Calculated properties

DFT (r2SCAN) gives 57Fe Mössbauer spectroscopy of SrFe2AmO6 (strontium iron americium oxide) in Pmn21, #31 a sphere-integrated spin moment of Fe of 3.72 μ_B.